Simulation summary

| formula | functional | remark | result |
|---|---|---|---|
| orthorhombic ScSi(001)/rhombohedral CaCO3(10-14) interface | r²SCAN+rVV10 | - | shortest distance across the interface 2.11 angstrom; dipole potential step across the interface 0.632 eV |
| F-43m InP(110) on Pa-3 RuS2(100), fit 2 | r²SCAN+rVV10 with HSE06 band edges | - | valence-band offset (InP minus RuS2) 0.642 eV; conduction-band offset (InP minus RuS2) 0.275 eV |
| orthorhombic Al2TiO5(010) on cubic Ge(110) | r²SCAN+rVV10 with HSE06 band edges | - | valence-band offset (Al2TiO5 minus Ge) -3.85 eV; conduction-band offset (Al2TiO5 minus Ge) 0.197 eV |
| hexagonal GaN(11-20)/monoclinic HfZrO4(10-2) [ferroelectric hafnia (210)] interface | r²SCAN+rVV10 | - | ideal work of separation 1.62 J m-2; shortest distance across the interface 1.90 angstrom; dipole potential step across the interface 0.699 eV |
| cubic TaN(100)/tetragonal TlInTe2(211) interface | r²SCAN+rVV10 | this method failed a lab check: work of separation | ideal work of separation 1.01 J m-2 |
| P21/m HfS3(001) on Pnma SnS(100) | r²SCAN+rVV10 | - | ideal work of separation 0.309 J m-2; shortest distance across the interface 3.43 angstrom; dipole potential step across the interface 0.142 eV |
| cubic Cu(111)/hexagonal CdBr2(0001) [4H polytype] interface | r²SCAN+rVV10 | - | shortest distance across the interface 2.87 angstrom; dipole potential step across the interface 0.567 eV |
| In2Se3-tet/SbI3 bilayer | HSE06 with r²SCAN's spin-orbit shift | - | calculated Eg(SbI3) 2.42 eV; calculated Eg(In2Se3-tet) 1.50 eV |